Computed values

Within r²SCAN+rVV10 with HSE06 band edges, the tetragonal SnF4 (001)/cubic InP (100) heterointerface is found to have a barrier height for holes going from SnF4 to InP of -4.26 eV and a barrier height for electrons going from InP to SnF4 of -0.0986 eV. the trigonal HfSe2 (0001)/cubic Si (111) heterointerface was studied in r²SCAN+rVV10 with HSE06 band edges, where its barrier height for holes going from HfSe2 to Si equals 0.0529 eV and its barrier height for electrons going from Si to HfSe2 equals -0.0639 eV. the cubic CdTe (100)/SnSe (010) (Cmcm) heterointerface was studied in r²SCAN+rVV10 with HSE06 band edges, where its barrier height for holes going from CdTe to SnSe equals -0.382 eV and its barrier height for electrons going from SnSe to CdTe equals 0.420 eV. the cubic BaTe (100)/cubic AlAs (100) heterointerface was studied in r²SCAN+rVV10 with HSE06 band edges, where its barrier height for holes going from BaTe to AlAs equals -0.727 eV and its barrier height for electrons going from AlAs to BaTe equals -0.664 eV. Within r²SCAN+rVV10 with HSE06 band edges, the α-GaF3 (01-12)/monoclinic TaON (100) heterointerface is found to have a barrier height for holes going from GaF3 to TaON of -3.40 eV and a barrier height for electrons going from TaON to GaF3 of 1.28 eV. Within r²SCAN+rVV10 with HSE06 band edges, the hexagonal BaAgSb (10-10)/cubic InAs (110) heterointerface is found to have a barrier height for holes going from BaAgSb to InAs of 1.08 eV and a barrier height for electrons going from InAs to BaAgSb of 1.14 eV. Within r²SCAN+rVV10 with HSE06 band edges, the tetragonal MgF2 (100)/B1 CdO (100) heterointerface is found to have a barrier height for holes going from MgF2 to CdO of -4.38 eV and a barrier height for electrons going from CdO to MgF2 of 4.37 eV. Within r²SCAN+rVV10 with HSE06 band edges, the cubic InSb (110)/tetragonal CuInSe2 (110) heterointerface is found to have a barrier height for holes going from InSb to CuInSe2 of 0.620 eV and a barrier height for electrons going from CuInSe2 to InSb of -0.0326 eV. Within r²SCAN+rVV10 with HSE06 band edges, the cubic Mg2Sn (111)/NaCl-type TbN (100) heterointerface (remark: 4f levels left out) is found to have a barrier height for holes going from Mg2Sn to TbN of 1.22 eV and a barrier height for electrons going from TbN to Mg2Sn of 0.537 eV. Within r²SCAN+rVV10 with HSE06 band edges, Fm-3m MgSe(100) on I41/a CaMoO4(001) is found to have a barrier height for holes going from MgSe to CaMoO4 of 3.44 eV and a barrier height for electrons going from CaMoO4 to MgSe of 1.16 eV. Within r²SCAN+rVV10 with HSE06 band edges, the cubic CdSe (110)/cubic La2Hf2O7 (110) heterointerface is found to have a barrier height for holes going from CdSe to La2Hf2O7 of 1.45 eV and a barrier height for electrons going from La2Hf2O7 to CdSe of -3.06 eV. Within r²SCAN+rVV10 with HSE06 band edges, the rhombohedral Al2O3 (01-12)/cubic Na2S (111) heterointerface, fit 2 is found to have a barrier height for holes going from Al2O3 to Na2S of -1.98 eV and a barrier height for electrons going from Na2S to Al2O3 of 2.63 eV. Within r²SCAN+rVV10 with HSE06 band edges, C2/m SrBi2O4(100) on Fm-3m GeTe(110) is found to have a barrier height for holes going from SrBi2O4 to GeTe of -1.14 eV and a barrier height for electrons going from GeTe to SrBi2O4 of 2.11 eV. Within r²SCAN+rVV10 with HSE06 band edges, the orthorhombic CaSnO3 (100)/rhombohedral LaAlO3 (10-14) heterointerface is found to have a barrier height for holes going from CaSnO3 to LaAlO3 of -0.693 eV and a barrier height for electrons going from LaAlO3 to CaSnO3 of -1.73 eV. P-3m1 MgAl2C2(0001) on R-3m RbLaSe2(0001) was studied in r²SCAN+rVV10 with HSE06 band edges, where its barrier height for holes going from MgAl2C2 to RbLaSe2 equals -1.38 eV and its barrier height for electrons going from RbLaSe2 to MgAl2C2 equals -1.72 eV. Within r²SCAN+rVV10 with HSE06 band edges, the cubic ErAuSn (110)/tetragonal SnO2 (100) heterointerface (remark: 4f levels left out) is found to have a barrier height for holes going from ErAuSn to SnO2 of 3.57 eV and a barrier height for electrons going from SnO2 to ErAuSn of 0.742 eV. Within r²SCAN+rVV10 with HSE06 band edges, the β-SiB3 (100)/half-Heusler LiAlGe (110) heterointerface, fit 2 is found to have a barrier height for holes going from SiB3 to LiAlGe of -1.72 eV and a barrier height for electrons going from LiAlGe to SiB3 of 0.144 eV. the cubic NaF (100)/orthorhombic RuSb2 (101) heterointerface was studied in r²SCAN+rVV10 with HSE06 band edges, where its barrier height for holes going from NaF to RuSb2 equals -4.38 eV and its barrier height for electrons going from RuSb2 to NaF equals 3.94 eV. Within r²SCAN+rVV10 with HSE06 band edges, the cubic CdSe (100)/rhombohedral LiRhO2 (10-14) heterointerface is found to have a barrier height for holes going from CdSe to LiRhO2 of 0.0865 eV and a barrier height for electrons going from LiRhO2 to CdSe of -1.91 eV. Within r²SCAN+rVV10 with HSE06 band edges, the tetragonal Ag2BaGeS4 (110)/rhombohedral Al2O3 (0001) heterointerface is found to have a barrier height for holes going from Ag2BaGeS4 to Al2O3 of 3.73 eV and a barrier height for electrons going from Al2O3 to Ag2BaGeS4 of -2.84 eV. Within r²SCAN+rVV10 with HSE06 band edges, the orthorhombic SrHfO3 (001)/cubic ZnAl2O4 (110) heterointerface is found to have a barrier height for holes going from SrHfO3 to ZnAl2O4 of -0.147 eV and a barrier height for electrons going from ZnAl2O4 to SrHfO3 of -0.444 eV. F-43m NbFeSb(110) on P42/mnm TiO2(110) was studied in r²SCAN+rVV10 with HSE06 band edges, where its barrier height for holes going from NbFeSb to TiO2 equals 2.38 eV and its barrier height for electrons going from TiO2 to NbFeSb equals 0.258 eV. Ia-3 Lu2O3(110) on P-43m Cu3TaTe4(110) was studied in r²SCAN+rVV10 with HSE06 band edges, where its barrier height for holes going from Lu2O3 to Cu3TaTe4 equals -2.12 eV and its barrier height for electrons going from Cu3TaTe4 to Lu2O3 equals 1.97 eV. Within r²SCAN+rVV10 with HSE06 band edges, the sulvanite-type Cu3VSe4 (110)/cubic Si (110) heterointerface, fit 2 is found to have a barrier height for holes going from Cu3VSe4 to Si of -0.394 eV and a barrier height for electrons going from Si to Cu3VSe4 of 0.187 eV. Within r²SCAN+rVV10 with HSE06 band edges, the tetragonal Ba3SiO5 (112)/anosovite-type Ta3N5 (001) heterointerface is found to have a barrier height for holes going from Ba3SiO5 to Ta3N5 of -0.870 eV and a barrier height for electrons going from Ta3N5 to Ba3SiO5 of 1.83 eV. P63/m Si3N4(0001) on F-43m GaP(111)B was studied in r²SCAN+rVV10 with HSE06 band edges, where its barrier height for holes going from Si3N4 to GaP equals -1.08 eV and its barrier height for electrons going from GaP to Si3N4 equals 2.50 eV. Within r²SCAN+rVV10 with HSE06 band edges, the MoSi2-type OsAl2 (101)/t-HfO2 (100) heterointerface, fit 2 is found to have a barrier height for holes going from OsAl2 to HfO2 of 4.00 eV and a barrier height for electrons going from HfO2 to OsAl2 of -1.27 eV. the tetragonal InGaP2 (100) [zincblende (110)]/cubic Si (110) heterointerface, fit 3 was studied in r²SCAN+rVV10 with HSE06 band edges, where its barrier height for holes going from InGaP2 to Si equals -0.169 eV and its barrier height for electrons going from Si to InGaP2 equals 0.496 eV. the tetragonal CdGeAs2 (110)/cubic CaO (100) heterointerface was studied in r²SCAN+rVV10 with HSE06 band edges, where its barrier height for holes going from CdGeAs2 to CaO equals 1.77 eV and its barrier height for electrons going from CaO to CdGeAs2 equals -3.09 eV. Within r²SCAN+rVV10 with HSE06 band edges, the tetragonal Cu2WS4 (001)/trigonal CaSb2O6 (10-12) heterointerface is found to have a barrier height for holes going from Cu2WS4 to CaSb2O6 of 1.75 eV and a barrier height for electrons going from CaSb2O6 to Cu2WS4 of -0.754 eV. Pnma LaInO3(001) on Fddd SrN6(011) was studied in r²SCAN+rVV10 with HSE06 band edges, where its barrier height for holes going from LaInO3 to SrN6 equals 0.114 eV and its barrier height for electrons going from SrN6 to LaInO3 equals -0.451 eV. Within r²SCAN+rVV10 with HSE06 band edges, the tetragonal MgAs4 (100)/tetragonal AgAlS2 (110) heterointerface is found to have a barrier height for holes going from MgAs4 to AgAlS2 of 1.59 eV and a barrier height for electrons going from AgAlS2 to MgAs4 of -0.200 eV.